Simulation summary

crystal & symmetry & system & method & remark & result \\
\hline
cubic ScAl & Pm-3m & vacancy-mediated migration of Mn, substituting for Sc, as a complex with a vacant Sc site & PBEsol on r2SCAN geometries & the same calculation in r2SCAN missed its lab check; the whole cell distorts, so it may depend on the cell's size; an upper bound & activation energy of diffusion at a fixed vacancy concentration 1.57 eV \\
intermediate (IM) on the aqueous-phase pathway for Ga–N bond breaking by HF in the Ga(OH)F(H2O)-NHGa(OH)2(H2O) cluster model of GaN & - & 3 further explicit waters, etchant at 1 mol/L, a path on which the metal first binds the new group; at this point: with the bond whole and a new group other than water on the metal & B3LYP-D4/C-PCM & - & Ga–N(leaving group) distance 2.029 Å \\
bare Mo(110) & - & one impact of a neutral 25 eV He atom, incident along the normal, aimed at a point 0.1 Å from the highest Mo atom, on a line that passes 0.10 Å from Mo at the top and 1.47 Å from Mo 2.1 Å below the top, slab at 0 K, depths below the host's highest atom, negative above it & r2SCAN molecular dynamics & one trajectory, not a mean & shortest projectile–atom distance in the 11.8 fs snapshot 1.87 Å; shortest projectile–atom distance in the 13.8 fs snapshot 2.57 Å; shortest projectile–atom distance in the 15.9 fs snapshot 3.28 Å \\
cubic Sc2O3 & Ia-3 & interstitial Pt, in the growth that favours it most, with chemical potentials relative to the elements of 0 eV for Pt & r2SCAN with HSE06 band edges & a lower state may be missing; an unsure finite-size correction; not checked against measurements & charge-state +4 formation energy (E_F at the VB maximum) -3.16 eV; charge-state +3 formation energy (E_F at the VB maximum) -1.47 eV \\
amorphous multicomponent oxide with In, Ga and Zn cations in a mole ratio of 1:1:2 & - & Zn atom (neighbours O at 1.90, 1.94 and 2.05 Å; H at 1.68 Å; nearest metal Zn at 2.74 Å; 1.68 Å from the defect) at an O vacancy holding two H (charge +2; as one H on metal and a hydroxyl; the missing O was bonded to 1 In, 1 Ga and 2 Zn; nearest metals Zn at 2.0 Å, Zn at 2.0 Å, In at 2.2 Å, Ga at 2.4 Å and Zn at 3.4 Å) & DFT (r2SCAN) & such values missed their lab check; a learned potential made the glass & ⁶⁷Zn quadrupole coupling constant (C_Q) 19.7 MHz; asymmetry parameter η of the electric field gradient tensor 0.50 \\
one additional C atom incorporated in an amorphous MoN matrix & - & one cell, ground-state site, nearest neighbors Mo at 2.06, 2.12, 2.16, 2.18, 2.22 and 2.31 Å, without ZPE correction & RPBE on rescaled r2SCAN geometries & not checked against measurements; a most stable site has a host atom moved to another place, and a lower one may have been missed; a learned potential made the glass & E_sol per atom at the most stable site, diamond reference 0.56 eV \\
the reaction Ir(CH2CHCH2)3* → Ir(CH2CHCH2)2(CH2CCH2)* + H* on Ir(211) precovered with 7.7 NH per nm² & - & 1.82 nm² cell & harmonic transition-state theory on optB88-vdW//rev-vdW-DF2 & the same calculation in rev-vdW-DF2 missed its lab check on clean surfaces' barriers; may be too fast, as any rise to the separated fragments isn't counted & log10 of the forward rate constant in s⁻¹ at 200 °C 6.3; log10 of the forward rate constant in s⁻¹ at 300 °C 7.4; log10 of the forward rate constant in s⁻¹ at 400 °C 8.2; log10(reaction probability per collision from the gas) at 300 °C, site blocking by the layer ignored 0.0 \\
tetragonal Al2SbAs & P-4m2 & B-for-Al substitution, ordered alloy & r2SCAN+rVV10 & - & Bader charge on B for defect charge state q = 0 -0.02 e \\
amorphous SiOₓ with x = 1.5 (modelled as Si44O66) & - & one NH3 molecule, at one cell's bottleneck, in a ring of 9 Si and 6 O atoms, centred 1.85 Å from the nearest atom of the undisturbed glass, closest contact H to O 1.90 Å, at the transition state & r2SCAN+rVV10 & the glass is a bond-switching model; for the intact gas, which may also react with the glass & guest harm. vib. freq. (7th highest, glass fixed) 470 cm⁻¹; guest harm. vib. freq. (8th highest, glass fixed) 450 cm⁻¹; guest harm. vib. freq. (9th highest, glass fixed) 320 cm⁻¹; guest harm. vib. freq. (10th highest, glass fixed) 240 cm⁻¹; guest harm. vib. freq. (11th highest, glass fixed) 160 cm⁻¹ \\
amorphous HfF4 & - & reaction Hf(OCH3)4* → Hf vacancy + Hf(OCH3)4(g) at a top Hf atom (originally bonded to 6 F), 1.39 nm² cell & r2SCAN+rVV10 & not checked against measurements; a state may be metastable; one site of one small amorphous model & desorption energy of the etching product 3.97 eV \\
Al(111) with no preadsorbed species & - & band of the antisymmetric N-C stretch of CH3 bonded to N (mixed with the rock of CH3 bonded to N; the lower in wavenumber of 2 such; one mode per cell) at the reacting site after the step SiMe3* → SiMe2* + Me* (earlier: SiMe3(NMe2) dissociates at its bond to NMe2), 1.1 nm² surface cell & r2SCAN+rVV10 & the product may have lower forms & mean length of the bonds involved in the stretch 1.478 Å; interatomic force constant along the bond axis, from the Cartesian Hessian 17.0 eV/Å²; relative weight of the specified vibration in the band 56 % \\
gaseous CClBr2 & - & name: dibromochloromethyl radical & binary-encounter-Bethe (BEB) theory on G0W0 levels//ωB97X-D3(BJ) & not checked against measurements & k_ion (Maxwellian electrons, k_BT = 2 eV) 4.3e-16 m³/s; k_ion (Maxwellian electrons, k_BT = 3 eV) 3.4e-15 m³/s; k_ion (Maxwellian electrons, k_BT = 5 eV) 2.1e-14 m³/s; k_ion (Maxwellian electrons, k_BT = 10 eV) 1e-13 m³/s \\
tellurium-doped 2H-WS2 (P63/mmc) at a doping concentration of 2.3×10²¹ cm⁻³ (6.25% of S sites) & - & bulk layered material, ordered neutral dopants, lattice constants fixed at pristine r2SCAN+rVV10 values, SOC neglected & LAK on r2SCAN+rVV10 geometries & not checked against measurements & energy of the lowest split conduction-band-edge level in the doped crystal relative to the undoped edge -0.100 eV; Bloch spectral weight of the lowest-lying level of the split CB edge 48 %; ΔE_C on doping, 2nd-lowest sublevel of the split edge -0.027 eV; spectral weight of the second-lowest CBM-derived level 29 %; energy shift upon doping of the third-lowest level of the split conduction band minimum 0.028 eV; spectral weight of the third-lowest component of the split conduction band edge 18 % \\
amorphous multicomponent oxide with In, Ga and Zn cations in a mole ratio of 3:1:1 & - & O atom (bonded to 3 In and 1 Zn; 2.97 Å from the defect) at an O vacancy (charge 0; the missing O was bonded to 2 In and 1 Ga; nearest metals In at 1.4 Å, Ga at 1.8 Å, In at 2.9 Å, In at 3.3 Å and Zn at 3.5 Å) & DFT (r2SCAN) & such values missed their lab check; a learned potential made the glass; includes a lasting rearrangement of the glass & ¹⁷O quadrupolar coupling constant C_Q -3.64 MHz; asymmetry parameter η of the electric field gradient tensor 0.88 \\
(0001) surface of β-Si3N4 bearing 6.0 NH2 and 6.0 NH per square nanometer & - & band of the antisymmetric N-H stretch of weakly hydrogen-bonded NH2 bonded to Si (2 modes per cell) at the reacting site after the step N-H* + HfBr4 → N-HfBr3* + HBr, 1.5 nm² surface cell & DFT (PBEsol) & not checked against measurements; the product may have lower forms; rough, from few k-points & in-plane IR intensity per cell (x + y) 150 km/mol \\
bare (111)-oriented platinum surface & - & C atom (in CO; bonded to O, and to 3 Pt of the surface; one of 2 alike) of the adsorbed product of the step Co(C5H5)(CO)* → Co(C5H5)* + CO* (earlier: CoCp(CO)2 dissociates at its bond to CO), 0.94 nm⁻² coverage & r2SCAN on r2SCAN+rVV10 geometries & the program warned about the relaxation's electronic state; the product may have lower forms & ground-state Bader charge of C 0.88 e; QTAIM charge of C in the presence of the core hole, including the hole's charge 0.12 e; ΔN_Bader of the adsorbate (core-hole state minus ground state, overestimates charge transfer) 1.20; difference between the highest and lowest initial-state C 1s shifts of like atoms 0.09 eV \\
Si(100)-(2×1), with one H on each dimer atom & - & adsorbed product of the step Si-H* + Cu(hfac)2 → Si-Cu(hfac)* + Hhfac, coverage 0.85 per nm² & r2SCAN on r2SCAN+rVV10 geometries & the product may have lower forms & change in the vacuum energy level from the adsorbate-free to the adsorbate-covered surface 0.58 eV \\
W replacing Ni at the coincidence-site interface joining the (110) face of NiAl to the (110) face of body-centred cubic Ta & - & one solute atom per 0.70 nm², with Ta strained 0.1% and 0.1% to fit a 2:3 surface-cell match at 0° rotation & DFT (r2SCAN) & not checked against measurements; an idealized interface, with no sites tried inside the Ta; the conductor would break within itself first & energy to move a solute from a substitutional site in bulk NiAl to the NiAl fracture surface (negative if bound) -0.10 eV \\
hydroxylated (110) face of rutile SnO2 with 4.7 terminal OH and 4.7 bridging OH per nm² & - & reaction O-SnMe(NMe2)2* + H2O → O-SnMe(NMe2)(OH)* + HNMe2 (co-reactant's ligand exchange; following O-H* + SnMe(NMe2)3 → O-SnMe(NMe2)2* + HNMe2; the grafted Sn is bonded to one O and one OH of the surface), 1.29 nm² supercell & rev-vdW-DF2//r2SCAN+rVV10 & r2SCAN+rVV10 missed its lab check on barriers; a barrierless path may exist; a lower path may exist; no saddle was found; sensitive to the slab's thickness & ΔE‡ (from the adsorbed state) 0.29 eV \\
orthorhombic Ni2Si & Pnma & Re_i migration, short axis b, intermediate axis a, long axis c & DFT (r2SCAN) & not checked against measurements; the whole cell distorts, so it may depend on the cell's size & diffusion barrier along [010] 2.07 eV; migration barrier in all three dimensions 2.16 eV; transition-state solution energy of Re, highest saddle, vs. elemental bulk Re 6.08 eV \\
gaseous HfBr(NMe2)3 & - & name: bromotris(dimethylamido)hafnium & binary-encounter-Bethe (BEB) theory on G0W0 levels//ωB97X-D3(BJ) & not checked against measurements & k_ion (Maxwellian electrons, k_BT = 2 eV) 1.4e-15 m³/s; k_ion (Maxwellian electrons, k_BT = 3 eV) 9.5e-15 m³/s; k_ion (Maxwellian electrons, k_BT = 5 eV) 5.5e-14 m³/s; k_ion (Maxwellian electrons, k_BT = 10 eV) 2.6e-13 m³/s \\
interstitially incorporated Na close to where the SiO2 film meets the Si(001) substrate in model 2 & - & 0.3 Å into the amorphous SiO2 from interface 1, bonded to 5 O at charge +1 & DFT (r2SCAN) & one site in one model; shallow levels aren't counted & q for all E_F within the Si band gap 1 e \\
cubic TaN & Fm-3m & unsupported (100) film with a thickness of 1.76 nm, made, number of atomic layers N = 8 & RPBE on rescaled r2SCAN geometries & - & DOS at E_F 0.409 states/(eV atom) \\
wurtzite AlN & - & native N interstitial, charge -3, Cs symmetry, local vibrational mode: the only one found about its light atoms, mainly a stretch of Al-N & DFT (r2SCAN) & - & harmonic wavenumber 971 cm⁻¹; harmonic vibrational frequency with the defect's ¹⁴N replaced by ¹⁵N 963 cm⁻¹ \\
Zn–S bond cleavage in Zn(OH)(H2O)2-SH (a cluster model of ZnS) by HCl in aqueous solution & - & 3 additional explicit water molecules, 1 M pre-associated etchant, alternative to the lowest pathway found, incoming group binds to the metal first & PBE0-D3(BJ)/SMD//B3LYP-D4 & this method missed its lab check; the metal has fewer neighbors than in many solids, so may react far more easily than its film; the metal may hold too few waters; ωB97M-V's barriers on metals are below measured ones & maximum Gibbs energy rise from the reactants or any minimum to a later transition state at 25 °C 73.4 kJ/mol \\
w-Al0.67Sc0.33N with 8.33% As on the anion sublattice & - & zero stress, one Al32Sc16N44As4 SQS supercell, coherent switching path through the planar layered-hexagonal structure & r2SCAN+rVV10 & - & cell volume per cation at the saddle point 23.38 Å³; lattice parameter ratio c/a of the transition-state structure 1.258; calculated energy band gap (at the transition state) 1.24 eV \\
interstitial O near SiO2 on Si-strained Si0.75Ge0.25(001) & - & interface 1, 1.9 Å into a-SiO2, charge +1: bonded to 1 Ge + 2 Si, charge -2: bonded to 2 Si & hybrid DFT (HSE06) & one site in one model; one charge is only metastable; not converged with the cell's size; this method missed its lab check & trap energy E_T − E_V for the 0/-2 transition, with respect to the Si0.75Ge0.25 valence band 1.72 eV; trap depth below the Si0.75Ge0.25 conduction band edge, 0/-2 transition -0.81 eV; 0/-2 CTL referenced to the VBM of amorphous SiO2 5.58 eV; trap depth below the conduction band of amorphous SiO2, 0/-2 transition 1.89 eV; trap energy E_T − E_V for the -1/-2 transition, with respect to the Si0.75Ge0.25 valence band 1.26 eV; trap depth below the Si0.75Ge0.25 conduction band edge, -1/-2 transition -0.34 eV \\
4H-SiC & - & Ta-for-Si substitution, 4H polytype, charge -1, spin 1, on the quasi-cubic site of Si, about C3v symmetry, nucleus: Si with 4 C at 1.88 to 1.90 Å, 4.54 Å from the atom with the most spin, mean of 3 alike & DD-PBE0 on HSE06 geometries & - & N↑ − N↓ in the atom's Voronoi cell 0.003 electrons \\
baddeleyite (ZrO2) & - & Au-for-Zr substitution, charge 0, spin 1/2, about C1 symmetry, nucleus: O with 2 Zr at 2.08 to 2.12 Å and 1 O at 2.38 Å, with the most spin & hybrid DFT (HSE06) & this charge is never the stable one & isotropic ¹⁷O HFCC -44.6 MHz; ¹⁷O anisotropic hfi parameter (A∥ − a)/2 -120 MHz; ¹⁷O quadrupolar coupling constant C_Q -13.4 MHz; η_Q 0.26; N↑ − N↓ in the atom's Voronoi cell 0.794 electrons; integrated s spin density inside the atomic PAW sphere 0.011 electrons \\
HfZrO4 & Pc & Au-for-Hf substitution, polar orthorhombic phase, Hf and Zr in alternate (001) planes, charge 0, spin 1/2, about C1 symmetry, nucleus: O with 1 Au at 2.05 Å, 1 Hf at 2.19 Å and 2 Zr at 2.20 to 2.32 Å, 2.56 Å from the atom with the most spin & hybrid DFT (HSE06) & - & ¹⁷O principal hyperfine coupling constant (smallest in magnitude) -5.17 MHz; ¹⁷O principal hyperfine coupling constant (middle by magnitude) -5.40 MHz; ¹⁷O principal hyperfine coupling constant (largest in magnitude) -23.9 MHz; core contribution to the ¹⁷O Fermi contact term 4.71 MHz \\
gas-phase insertion reaction of SiF2 with NiCl2 giving Ni(SiClF2)Cl & - & - & ωB97M-V//ωB97X-D3(BJ) & this method missed its lab check on activation energies & H(TS) − H(separated reactants) at 298 K for triplet step 2 of 2 -87.9 kJ/mol \\
atomic I adsorbed on Si-terminated NbSi2(10-12) precovered with 15.6 Si per nm² & - & supercell area of 1.53 nm² & rev-vdW-DF2 & this method missed its lab check on clean surfaces; the surface itself rearranges; the layer rearranges into a lower form than its reference; an adsorbed state may be short-lived; the layer has a lower arrangement that the search missed; the layer is metastable & adsorption energy E_ads (negative = bound) -2.74 eV; coverage-induced change in adsorption energy from the clean surface (positive if weaker) 0.07 eV \\